Q: What does LAK ΔSCF on r2SCAN geometries give for an O atom (neighbours Zn at 1.93 Å (which has 4 O), Zn at 1.97 Å (3 O), In at 2.21 Å (5 O), In at 2.49 Å (5 O); 2.77 Å from the defect) at an O vacancy holding one H (charge -1; as H on metal; the missing O was bonded to 2 In and 1 Zn; nearest metals In at 1.6 Å, In at 1.8 Å, Zn at 2.3 Å, In at 3.2 Å and In at 3.3 Å) in amorphous ternary oxide containing indium and zinc in a mole ratio of 1 to 1 (remark: not checked against measurements; a learned potential made the glass; the structure isn't a minimum in HSE06; it may ionize in a larger cell; metals trap two of the electrons, and in HSE06 such forms are almost never as stable as charge +1; without the cell's charged background, about 0.2 eV higher per unit of positive charge)?
A: The core-level O 1s binding-energy shift (relative to its element's mean in the defect-free film) is 0.06 eV.

Task: estimate the LAK ΔSCF on r2SCAN geometries result for an O atom (neighbours Ga at 1.87 Å (which has 4 O), In at 2.15 Å (4 O), In at 2.15 Å (5 O); 2.56 Å from the defect) at an O vacancy holding two H (charge 0; as two H on metals; the missing O was bonded to 2 In, 1 Ga and 1 Zn; nearest metals Ga at 1.8 Å, In at 2.2 Å, In at 2.3 Å, Zn at 2.3 Å and In at 3.6 Å) in a-InGaZnO₄ model prepared by cooling at 270 K/ps (remark: not checked against measurements; a learned potential made the glass).
Answer: core-level O 1s binding-energy shift (relative to its element's mean in the defect-free film) 0.49 eV

Task: estimate the PBEsol ΔSCF on r2SCAN geometries result for Ge on Ga's site in β-Ga2O3 (space group C2/m) (charge +1, on the Ga site with 4 O at 1.84 to 1.87 Å, atom: O with 1 Ge at 1.77 Å and 2 Ga at 1.88 to 2.02 Å, 1.8 Å from the defect) (remark: such values missed their lab check).
Answer: core-level O 1s binding-energy shift (relative to the same site in the perfect crystal) 1.01 eV and core-level O 1s binding-energy shift (relative to the mean over O's sites in the perfect crystal) 1.12 eV

Q: What does PBEsol ΔSCF on HSE06 geometries give for an O atom (bonded to 2 Zn at 1.92 to 2.04 Å and 1 In at 2.04 Å; 6.6 Å into the amorphous InGaZn4O7 from the interface) in a stack of all-amorphous Al₂O₃-on-InGaZn₄O₇ stack (remark: atoms' shifts narrowly missed their lab check; one small model of the interface)?
A: The core-level O 1s binding-energy shift (relative to the mean line inside the amorphous InGaZn4O7) is -0.33 eV, the initial-state part of the O 1s shift (relative to the mean line inside the amorphous InGaZn4O7) is -0.33 eV and the final-state (screening) part of the O 1s shift (relative to the mean line inside the amorphous InGaZn4O7) is 0.00 eV.

Q: What does r2SCAN ΔSCF give for a Pt interstitial defect (Ptᵢ) in sapphire (Al₂O₃) (charge 0, atom: O with 2 Al at 1.74 to 1.84 Å and 1 Pt at 1.91 Å, 1.9 Å from the defect) (remark: such values missed their lab check)?
A: The core-level O 1s binding-energy shift (relative to the perfect crystal) is -0.79 eV, the initial-state part of the O 1s shift (relative to the perfect crystal) is -0.29 eV and the final-state (screening) part of the O 1s shift (relative to the perfect crystal) is -0.50 eV.

Q: What does r2SCAN ΔSCF on r2SCAN+rVV10 geometries give for an O atom (bonded to C, and to Si of the surface; O-C 1.36 Å, O-surface Si 1.71 Å) of intact adsorbed Mo(CO)6 on bare NiSi(010), in the setting Pnma, whose b is the shortest axis (coverage 0.89 per nm²) (remark: not checked against measurements; the thin slab distorts; the surface is metastable, as it has a lower form; at best metastable, as a reacted form is lower; a bond of the surface opens)?
A: The core-level O 1s binding-energy shift (relative to O bonded to C in gaseous hexacarbonylmolybdenum, after adding the adsorbate-free surface's work function) is -3.66 eV, the initial-state part of the O 1s shift (relative to O bonded to C in gaseous hexacarbonylmolybdenum, after adding the adsorbate-free surface's work function) is -1.20 eV and the final-state (screening) part of the O 1s shift (relative to O bonded to C in gaseous hexacarbonylmolybdenum, after adding the adsorbate-free surface's work function) is -2.46 eV.

Q: What does r2SCAN ΔSCF give for the complex formed by a F interstitial defect and an O interstitial defect (Fᵢ–Oᵢ) in diamond-cubic Ge (at the measured lattice, charge -1, atom: O with 2 Ge at 1.79 to 1.80 Å, part of the defect) (remark: such values missed their lab check; one k-point can split like atoms by about 0.3 eV)?
A: The core-level O 1s binding-energy shift (relative to interstitial O at charge 0) is -0.33 eV, the initial-state part of the O 1s shift (relative to interstitial O at charge 0) is -0.34 eV and the final-state (screening) part of the O 1s shift (relative to interstitial O at charge 0) is 0.01 eV.

Q: What does HSE06 ΔSCF give for an O atom (bonded to 4 Hf at 2.09 to 2.44 Å; 2.7 Å from the defect's centre; 2.5 Å into the monoclinic HfO2 from the interface) at an O vacancy (charge -2; 1.8 Å into the monoclinic HfO2 from the interface) in a stack of monoclinic HfO₂(001) slab supported on non-crystalline SiO₂ (remark: atoms' shifts narrowly missed their lab check; one small model of the interface)?
A: The core-level O 1s binding-energy shift (relative to the same atom without the defect) is -0.43 eV.